DFT results

compound & system & method & remark & XPS chemical shift ΔE_b of the Ga 2p level relative to its mean in the defect-free film [eV] \\
\hline
amorphous InGaZnO4 of low density (5.53 g/cm³) & Ga atom (neighbours O at 1.80, 1.89 and 1.90 Å; H at 1.58 Å; nearest metal In at 3.05 Å; 1.58 Å from the defect) at an O vacancy holding one H (charge +1; as H on metal; the missing O was bonded to 1 In, 2 Ga and 1 Zn; nearest metals Ga at 1.7 Å, In at 2.5 Å, Ga at 2.6 Å, Zn at 2.7 Å and Ga at 3.4 Å) & HSE06 ΔSCF on r2SCAN geometries & not checked against measurements; a learned potential made the glass; without the cell's charged background, about 0.2 eV higher per unit of positive charge & -0.31 \\